GW (G₀W₀@HSE06) gives SiSe (Imma) a calculated minimum direct band gap of 1.301 eV. HSE06+D3(BJ) gives C2 Cl4 N3 P1 (Cmcm, No. 63) (at 6 GPa) a calculated minimum direct band gap of 4.473 eV.